Calculated properties

gaseous WF3Cl2, name: dichlorotrifluorotungsten
functional: binary-encounter-Bethe (BEB) theory on Hartree-Fock orbitals with an ωB97M-V threshold
remark: not checked against measurements; Hartree-Fock's electronic state may differ from DFT's
Maxwellian electron-impact ionization rate coefficient at Te = 2 eV: 1.2e-16 m³/s
Maxwellian electron-impact ionization rate coefficient at Te = 3 eV: 1.2e-15 m³/s
Maxwellian electron-impact ionization rate coefficient at Te = 5 eV: 9.7e-15 m³/s
Maxwellian electron-impact ionization rate coefficient at Te = 10 eV: 6.2e-14 m³/s

gaseous SbFBr2, name: dibromofluoroantimony
functional: binary-encounter-Bethe (BEB) theory on Hartree-Fock orbitals with an ωB97M-V threshold
remark: not checked against measurements
Maxwellian electron-impact ionization rate coefficient at Te = 2 eV: 2.9e-16 m³/s
Maxwellian electron-impact ionization rate coefficient at Te = 3 eV: 2.6e-15 m³/s
Maxwellian electron-impact ionization rate coefficient at Te = 5 eV: 1.8e-14 m³/s
Maxwellian electron-impact ionization rate coefficient at Te = 10 eV: 9e-14 m³/s

gaseous Si2Br6, name: hexabromodisilane
functional: binary-encounter-Bethe (BEB) theory on Hartree-Fock orbitals with an ωB97M-V threshold
remark: not checked against measurements
Maxwellian electron-impact ionization rate coefficient at Te = 2 eV: 6.1e-16 m³/s
Maxwellian electron-impact ionization rate coefficient at Te = 3 eV: 5.7e-15 m³/s
Maxwellian electron-impact ionization rate coefficient at Te = 5 eV: 4e-14 m³/s
Maxwellian electron-impact ionization rate coefficient at Te = 10 eV: 2.1e-13 m³/s

gaseous W(OH)4, name: tetrahydroxotungsten
functional: binary-encounter-Bethe (BEB) theory on Hartree-Fock orbitals with an ωB97M-V threshold
remark: not checked against measurements; Hartree-Fock's electronic state may differ from DFT's
Maxwellian electron-impact ionization rate coefficient at Te = 2 eV: 6.1e-16 m³/s
Maxwellian electron-impact ionization rate coefficient at Te = 3 eV: 3.2e-15 m³/s
Maxwellian electron-impact ionization rate coefficient at Te = 5 eV: 1.6e-14 m³/s
Maxwellian electron-impact ionization rate coefficient at Te = 10 eV: 7.8e-14 m³/s

gaseous AlMe2(NHMe), name: dimethyl(methylamido)aluminium
functional: binary-encounter-Bethe (BEB) theory on Hartree-Fock orbitals with an ωB97M-V threshold
remark: not checked against measurements
Maxwellian electron-impact ionization rate coefficient at Te = 2 eV: 4e-16 m³/s
Maxwellian electron-impact ionization rate coefficient at Te = 3 eV: 3.1e-15 m³/s
Maxwellian electron-impact ionization rate coefficient at Te = 5 eV: 1.9e-14 m³/s
Maxwellian electron-impact ionization rate coefficient at Te = 10 eV: 1e-13 m³/s

gaseous TaCl3(OtBu), name: (tert-butoxo)trichlorotantalum
functional: binary-encounter-Bethe (BEB) theory on Hartree-Fock orbitals with an ωB97M-V threshold
remark: not checked against measurements; Hartree-Fock's electronic state may differ from DFT's
Maxwellian electron-impact ionization rate coefficient at Te = 2 eV: 5.4e-16 m³/s
Maxwellian electron-impact ionization rate coefficient at Te = 3 eV: 4e-15 m³/s
Maxwellian electron-impact ionization rate coefficient at Te = 5 eV: 2.7e-14 m³/s
Maxwellian electron-impact ionization rate coefficient at Te = 10 eV: 1.5e-13 m³/s

gaseous Au(PMe3), name: (trimethylphosphine)gold
functional: binary-encounter-Bethe (BEB) theory on Hartree-Fock orbitals with an ωB97M-V threshold
remark: not checked against measurements; Hartree-Fock's electronic state may differ from DFT's
Maxwellian electron-impact ionization rate coefficient at Te = 2 eV: 2.2e-15 m³/s
Maxwellian electron-impact ionization rate coefficient at Te = 3 eV: 8.8e-15 m³/s
Maxwellian electron-impact ionization rate coefficient at Te = 5 eV: 3.6e-14 m³/s
Maxwellian electron-impact ionization rate coefficient at Te = 10 eV: 1.5e-13 m³/s

gaseous PH2(OtBu), name: (tert-butoxy)phosphine
functional: binary-encounter-Bethe (BEB) theory on Hartree-Fock orbitals with an ωB97M-V threshold
remark: not checked against measurements
Maxwellian electron-impact ionization rate coefficient at Te = 2 eV: 3e-16 m³/s
Maxwellian electron-impact ionization rate coefficient at Te = 3 eV: 2.5e-15 m³/s
Maxwellian electron-impact ionization rate coefficient at Te = 5 eV: 1.8e-14 m³/s
Maxwellian electron-impact ionization rate coefficient at Te = 10 eV: 9.9e-14 m³/s